BaCaH2N2 (I41md); TASK; electron effective mass 0.45 electron masses
Au3 Se4 V1 (P-43m); WC (remark: doubtful); electron effective mass 0.48 electron masses
Pb5 S3 Se2 (R-3m); optB88-vdW (remark: doubtful); electron effective mass 0.15 electron masses
Al6 O12 Te1 (R-3); PBEsol+SOC; electron effective mass 0.53 electron masses
Hf1 Hg3 N6 Ti2 (C2/m); r2SCAN meta-GGA (remark: doubtful); electron effective mass 0.39 electron masses
Bi1 In1 Se1 (P2<sub>1</sub>/m); r2SCAN+rVV10; electron effective mass 0.13 electron masses
Al4 C2 S1 Se1 (I-4); r2SCAN meta-GGA; electron effective mass 0.32 electron masses
As1 Br1 Te1 (P6<sub>3</sub>mc); r2SCAN+D3(BJ); electron effective mass 0.25 electron masses
Ba1 Ca1 Se4 Sr2 (P2/m); GLLB-SC (remark: doubtful); electron effective mass 0.42 electron masses
Al3 As1 P1 Sb1 (P3m1); M11-L (remark: doubtful); electron effective mass 0.46 electron masses
Al1 Pt1 Ta1 (F-43m); DFT (PBEsol); electron effective mass 0.14 electron masses
Cd3 Pb1 S1 Se3 (Pmm2); DFT-LDA; electron effective mass 0.47 electron masses
Ga1 In2 N6 Sc3 (P3m1); optPBE-vdW; electron effective mass 0.21 electron masses
H6 Mg2 Sr1 (P-31m); HSE06 hybrid DFT; electron effective mass 0.50 electron masses
YTiNO2 (I212121); r2SCAN meta-GGA; electron effective mass 0.82 electron masses
Al1 B4 N5 (I-4m2); GFN1-xTB (tight binding); electron effective mass 1.22 electron masses
S2 Se1 Y2 (C2/c); DFT-LDA; electron effective mass 0.38 electron masses
Hg2Zn2SSe3 (R3m); HISS+SOC; electron effective mass 0.10 electron masses
Ba1 K2 Mo1 O8 W1 (R3m); DFT (PBEsol) (remark: doubtful); electron effective mass 4.30 electron masses
Hg1 Mg3 Se4 (P-43m); GLLB-SC; electron effective mass 0.18 electron masses
Ba1 Br2 Ca2 I4 (C2); r2SCAN meta-GGA (remark: doubtful); electron effective mass 0.77 electron masses
Ag2 Cs2 Te4 Ti1 (C222); OFR2; electron effective mass 0.77 electron masses
Ag1 Se2 Y1 (P-3m1); LDA (VWN); electron effective mass 0.42 electron masses
Cr3 Rb3 S5 Se1 (Cm); DFT (PBEsol) (remark: doubtful); electron effective mass 0.84 electron masses
RbCa3ZnPAs2 (Pmm2); HSE06 hybrid DFT; electron effective mass 0.23 electron masses
Cl2 La2 O1 S3 Sn2 (Pm); HSE06 hybrid DFT; electron effective mass 0.46 electron masses
As1 Sc1 Se3 (P2<sub>1</sub>/m); DFT (PBEsol) (remark: doubtful); electron effective mass 0.56 electron masses
Ca1 Cs2 F2 H2 (I4/mmm); optB88-vdW; electron effective mass 0.56 electron masses
K2 La1 O4 Y1 (P2/m); r2SCAN meta-GGA (remark: doubtful); electron effective mass 0.75 electron masses
As1 Ga4 P2 Sb1 (Pmm2), on the lattice of Al4P2AsSb; r2SCAN meta-GGA; electron effective mass 0.09 electron masses
Ca1 Cl4 Na2 (Cmmm); DFT-LDA; electron effective mass 0.41 electron masses
Al1 B2 In1 P4 (Pmm2); DFT (PBEsol) (remark: doubtful); electron effective mass 0.47 electron masses